Sn2CdO2Br2 (C2/m, no. 12) was studied in rVV10, where its hole eff. mass (directional harmonic avg.) equals 1.115 m_e, its Hill shear modulus equals 13.44 GPa, its polycrystalline Young's modulus (Hill) equals 35.13 GPa and its isotropic Poisson ratio (VRH) equals 0.307.
SrAsO3 (C2/m, no. 12) was studied in HSE12s, where its hole eff. mass (directional harmonic avg.) equals 0.577 m_e.
KMgCsTe2 (C2/m, no. 12) was studied in DFT (r2SCAN) (remark: doubtful), where its hole eff. mass (directional harmonic avg.) equals 1.361 m_e.
ordered Sn0.375Ge0.625Se (Cm, no. 8) was studied in r²SCAN+rVV10, where its hole eff. mass (directional harmonic avg.) equals 0.430 m_e and its mixing enthalpy with respect to Pnma SnSe and Pnma GeSe equals 6.865 meV/atom.
YSc4AlN6 (C2/m) was studied in r²SCAN+D3(BJ), where its hole eff. mass (directional harmonic avg.) equals 0.367 m_e.
Within DFT (PBEsol), NbLiSe3 (R-3, no. 148) (remark: doubtful: the gap is so narrow that the bands may be inverted) is found to have a hole eff. mass (directional harmonic avg.) of 0.289 m_e.
Within DFT (PBEsol), BaAs2P (C2/m, no. 12) (remark: doubtful: the gap is so narrow that the bands may be inverted) is found to have a hole eff. mass (directional harmonic avg.) of 0.353 m_e.
NbTlOBr4 (C2, no. 5) was studied in DFT (r2SCAN), where its hole eff. mass (directional harmonic avg.) equals 0.602 m_e.
Within TPSS, HfCs2Br2Cl3I (Fmm2, no. 42) is found to have a hole eff. mass (directional harmonic avg.) of 0.862 m_e.
InGeS3 (P-31m, no. 162) was studied in r²SCAN+D3(BJ), where its hole eff. mass (directional harmonic avg.) equals 1.250 m_e.
ordered CdSn0.5Si0.5P2 (I-4, no. 82) was studied in DFT (r2SCAN), where its hole eff. mass (directional harmonic avg.) equals 0.319 m_e.
Sn2S3 (R-3) was studied in r²SCAN+rVV10, where its hole eff. mass (directional harmonic avg.) equals 0.794 m_e.
A 2D slab of copper sulfate (P21/m, no. 11) (3 monolayers) was studied in r²SCAN+D3(BJ) (remark: not the ground state; doubtful), where its hole eff. mass (directional harmonic avg.) equals 3.229 m_e.
A 2D slab of PbGeI4 (C2/m, no. 12) (2 monolayers) was studied in DFT (LDA) (remark: doubtful), where its hole eff. mass (directional harmonic avg.) equals 1.095 m_e.
PtPdFe2Hf4Sb4 (I-4, no. 82) was studied in PBEsol+U, where its hole eff. mass (directional harmonic avg.) equals 1.144 m_e.
ordered W0.75Mo0.25S2 (Pm, no. 6) was studied in r²SCAN+D3(BJ), where its hole eff. mass (directional harmonic avg.) equals 0.661 m_e.